NaGeN (#186), gap: own, wavelength: 589, thickness: 500 | r2SCAN+rVV10 with independent particles and r2SCAN+rVV10's gap, where absorption reaches 1 per μm (remark: by direct transitions alone, 0.40 eV above the indirect gap) | photon energy at which absorption reaches 1 per μm 2.56 eV
TiFeO3 (#2) | r2SCAN+U with independent particles and r2SCAN+U's gap, where absorption reaches 1 per μm (remark: by direct transitions alone, 0.07 eV above the indirect gap) | photon energy at which absorption reaches 1 per μm 2.05 eV